First-principles data

amorphous SiO2 surface with an OH density of 4.1 nm⁻², reaction nPrCOOH → C4H7O2* + H* (by O-H scission, opening one of the surface's Si-O bonds; nPrCOOH = butanoic acid), 1.45 nm² surface unit cell | r2SCAN+rVV10 (remark: one patch of a glass that a learned potential made; the slab has a lower form) | H–O separation at the saddle point for the bond that forms: 0.98 Å | O–Si separation at the saddle point for the bond that forms: 1.69 Å | dTS(O–H) of the bond cleaved in the reaction: 2.18 Å | dTS(O–Si) of the bond cleaved in the reaction: 1.93 Å | lower bound on the saddle-point imaginary frequency: 89 1/cm
OH-terminated α-Al2O3(0001) with a bridging-OH coverage of 15.3 per nm², reaction (O)2Al(OiPr)* + H2O → (O)2Al(OH)* + iPrOH (co-reactant's ligand exchange; following O-H* + AlMe2(OiPr) → O-AlMe(OiPr)* + CH4 and then O-H* + O-AlMe(OiPr)* → (O)2Al(OiPr)* + CH4; the grafted Al is bonded to one Al, two O and one OH of the surface), surface cell area 1.37 nm² | r2SCAN+rVV10 | R(H-O) in the transition-state geometry, new bond: 1.19 Å | R(Al-O) in the transition-state geometry, new bond: 1.92 Å | TS bond length of the O–H bond that is cleaved: 1.26 Å | TS bond length of the Al–O bond that is cleaved: 1.86 Å | minimum possible magnitude of the imaginary frequency at the saddle point: 957 1/cm